DFT results

compound  case  functional  remark  result
freestanding HfO₂ membrane with (101) faces and 6 cation layers, derived from the polar oIII polymorph (Pca2_1)  polar axis ∥ c, H₂O adsorbed on both sides (3 per side per 36 Å² cell), the positive side losing 1 H⁺ per cell to the negative side  one-shot HSE06 on r2SCAN+rVV10 orbitals and geometries  not checked against measurements; sensitive to the arrangement of H; the k-mesh can miss a band edge  electron affinity from the bulk CBM at the positive polar surface -0.02 eV; electron affinity (EA) based on the bulk conduction band edge, on the face with negative polarisation charge 0.17 eV
a free-standing (100) film of 6 cation layers cut from polar orthorhombic (Pca21) ZrO2  polar axis c, with 2 × (O replaced by 2 F) on each face per 26 Å² cell  r2SCAN+rVV10  not checked against measurements; the k-mesh can miss a band edge  electron affinity from the bulk CBM, averaged over both surfaces 4.99 eV
freestanding Hf₀.₅Zr₀.₅O₂ membrane with (110) faces and 8 cation layers, derived from the polar oIII polymorph (Pca2_1)  P ∥ c, alternating Hf/Zr planes, 1 HF(ads)/37 Å² on each face  HSE06 on r2SCAN+rVV10 geometries  not checked against measurements; sensitive to the arrangement of H; the k-mesh can miss a band edge  electron affinity from the bulk CBM, averaged over both surfaces 2.64 eV